{"compound": "Ru substituting for Si at the coincidence interface of C54 TiSi2(001) with bcc Ta(110)", "system": "substituting for Si 1.3 Å from the interface plane, one solute atom per 1.18 nm², matched at 6:15 surface cells, rotated by 10.7°, Ta strained by 1.6% and 0.2%, with a the shortest axis and c the longest", "method": "r2SCAN meta-GGA", "remark": "not checked against measurements; an idealized interface, with no sites tried inside the Ta", "impurity segregation energy with respect to a substitutional lattice site in bulk TiSi2 (negative if bound) [eV]": -1.75}
{"compound": "Al replacing Si at the coherent interface between C54-TiSi2(001) and O-terminated α-quartz SiO2(0001)", "system": "a single solute atom per 0.59 nm², 1:1 in-plane cell ratio, misoriented by 0.1°, SiO2 strained -2.9%/-3.4%, shortest axis taken as a and longest as c", "method": "RPBE", "remark": "not checked against measurements; an idealized interface, with no sites tried inside the SiO2; the solute relaxes over 1 Å off that site", "lowest segregation energy, referenced to a substitutional site in bulk TiSi2 (negative values favour segregation) [eV]": -1.41}
{"compound": "Mn_Ti at the coincidence-site interface between C54 TiSi2(001) and 3C-SiC(111) terminated by Si", "system": "a single solute atom per 0.59 nm², 3:7 in-plane cell ratio, misoriented by 10.7°, SiC strained 1.6%/1%, shortest axis taken as a and longest as c", "method": "RPBE", "remark": "not checked against measurements; an idealized interface, with no sites tried inside the SiC", "lowest segregation energy, referenced to a substitutional site in bulk TiSi2 (negative values favour segregation) [eV]": -0.65}
{"compound": "Sn replacing Si at the (131) twin boundary in C54-phase TiSi2", "system": "solute coverage of one atom per 0.73 nm², a < b < c setting", "method": "r2SCAN meta-GGA", "remark": "not checked against measurements", "lowest segregation energy, referenced to a substitutional site in bulk TiSi2 (negative values favour segregation) [eV]": -0.11}